Compound; Symmetry; Method; Result
trigonal V4Au2CN; No. 164; r2SCAN meta-GGA; "Au-site Vzz -21.0 ×10²¹ V/m²; Au-site field-gradient asymmetry parameter 0.00; Au quadrupolar coupling magnitude 277 MHz; highest zero-field quadrupole resonance frequency of the Au nuclei 139 MHz; C-site Vzz 0.01 ×10²¹ V/m²"
orthorhombic Ca3Ir2Zn9; No. 71; r2SCAN meta-GGA; "Ir-site Vzz -9.04 ×10²¹ V/m²; Ir-site field-gradient asymmetry parameter 0.59; Ir quadrupolar coupling magnitude 178 MHz; highest zero-field quadrupole resonance frequency of the Ir nuclei 94.2 MHz"
trigonal Pd2AuSn2; No. 164; r2SCAN meta-GGA; "Au-site Vzz 20.5 ×10²¹ V/m²; Au-site field-gradient asymmetry parameter 0.00"
rhombohedral Mg2PtCu3; No. 166; r2SCAN meta-GGA; "Pt-site Vzz -31.4 ×10²¹ V/m²; Pt-site field-gradient asymmetry parameter 0.00"
orthorhombic FrAu; No. 63; r2SCAN meta-GGA; "Au-site Vzz 18.8 ×10²¹ V/m²; Au-site field-gradient asymmetry parameter 0.73; Au quadrupolar coupling magnitude 249 MHz; highest zero-field quadrupole resonance frequency of the Au nuclei 135 MHz"
BaCaNiGa; R3m; r²SCAN+rVV10; "Ba-site Vzz -9.93 ×10²¹ V/m²; Ba-site field-gradient asymmetry parameter 0.14; Ba quadrupolar coupling magnitude 56.7 MHz; highest zero-field quadrupole resonance frequency of the Ba nuclei 28.4 MHz; Ca-site Vzz 0.60 ×10²¹ V/m²; Ca-site field-gradient asymmetry parameter 0.12"
orthorhombic Cr2Ru5Ir; No. 38; r2SCAN meta-GGA; "Ir-site Vzz -2.03 ×10²¹ V/m²; Ir-site field-gradient asymmetry parameter 0.19; Ir quadrupolar coupling magnitude 40.1 MHz; highest zero-field quadrupole resonance frequency of the Ir nuclei 20.2 MHz"
tetragonal HfRh2IrB; No. 123; r2SCAN meta-GGA; "Hf-site Vzz 4.10 ×10²¹ V/m²; Hf quadrupolar coupling magnitude 334 MHz; highest zero-field quadrupole resonance frequency of the Hf nuclei 71.6 MHz; Rh-site Vzz -2.34 ×10²¹ V/m²; Rh-site field-gradient asymmetry parameter 0.60"
NaAu3HfTe4; P-43m; r²SCAN+rVV10; "Au-site Vzz -9.15 ×10²¹ V/m²; Au-site field-gradient asymmetry parameter 0.00; Au quadrupolar coupling magnitude 121 MHz; highest zero-field quadrupole resonance frequency of the Au nuclei 60.5 MHz"
orthorhombic MoPt2; No. 63; r2SCAN meta-GGA; "Pt-site Vzz 0.36 ×10²¹ V/m²; Pt-site field-gradient asymmetry parameter 0.29"
HfTiAgAu; P4mm; r2SCAN meta-GGA; "Au-site Vzz -18.7 ×10²¹ V/m²; Au-site field-gradient asymmetry parameter 0.00"
Ba2PtSi; P21/m; r2SCAN meta-GGA; "Pt-site Vzz -48.4 ×10²¹ V/m²; Pt-site field-gradient asymmetry parameter 0.11"
Zr2Co2Pt; P4/mbm; r2SCAN meta-GGA; "Pt-site Vzz 30.7 ×10²¹ V/m²; Pt-site field-gradient asymmetry parameter 0.00"
tetragonal Na3Hg2; No. 136; r2SCAN meta-GGA; "Hg-site Vzz 7.27 ×10²¹ V/m²; Hg-site field-gradient asymmetry parameter 0.81; Hg quadrupolar coupling magnitude 68.1 MHz; highest zero-field quadrupole resonance frequency of the Hg nuclei 37.6 MHz"
monoclinic Cu2HgSiTeS3; No. 8; r2SCAN meta-GGA; "Hg-site Vzz -19.0 ×10²¹ V/m²; Hg-site field-gradient asymmetry parameter 0.65"
hexagonal CaPdPt3B; No. 191; r2SCAN meta-GGA; "Pt-site Vzz -23.9 ×10²¹ V/m²; Pt-site field-gradient asymmetry parameter 0.58"
YAuAl4Si2; R-3m; r2SCAN meta-GGA; "Au-site Vzz 7.64 ×10²¹ V/m²; Au-site field-gradient asymmetry parameter 0.00; Au quadrupolar coupling magnitude 101 MHz; highest zero-field quadrupole resonance frequency of the Au nuclei 50.5 MHz"
L10 PdAu; No. 123; r2SCAN meta-GGA; "Au-site Vzz -0.92 ×10²¹ V/m²; Au-site field-gradient asymmetry parameter 0.00; Au quadrupolar coupling magnitude 12.2 MHz; highest zero-field quadrupole resonance frequency of the Au nuclei 6.09 MHz"
CaPt2Zn3; P6/mmm; r2SCAN meta-GGA; "Pt-site Vzz 16.1 ×10²¹ V/m²; Pt-site field-gradient asymmetry parameter 0.43"
monoclinic Fe4Rh2Pd2Pt; No. 12; r2SCAN meta-GGA; "Pt-site Vzz 4.69 ×10²¹ V/m²; Pt-site field-gradient asymmetry parameter 0.78"
Pd2AgAu; Imma; r2SCAN meta-GGA; "Au-site Vzz 5.93 ×10²¹ V/m²; Au-site field-gradient asymmetry parameter 0.23; Au quadrupolar coupling magnitude 78.5 MHz; highest zero-field quadrupole resonance frequency of the Au nuclei 39.6 MHz"
cubic La4MgIr; No. 216; r2SCAN meta-GGA; "Ir-site Vzz 27.9 ×10²¹ V/m²; Ir-site field-gradient asymmetry parameter 0.00; Ir quadrupolar coupling magnitude 551 MHz; highest zero-field quadrupole resonance frequency of the Ir nuclei 276 MHz"
tetragonal Ta5Rh4Ir; No. 123; r2SCAN meta-GGA; "Ir-site Vzz -0.39 ×10²¹ V/m²; Ir-site field-gradient asymmetry parameter 0.00; Ir quadrupolar coupling magnitude 7.75 MHz; highest zero-field quadrupole resonance frequency of the Ir nuclei 3.88 MHz"
PbHgCl4; C2/c; r²SCAN+rVV10; "Hg-site Vzz -20.9 ×10²¹ V/m²; Hg-site field-gradient asymmetry parameter 0.10; Hg quadrupolar coupling magnitude 196 MHz; highest zero-field quadrupole resonance frequency of the Hg nuclei 98.0 MHz"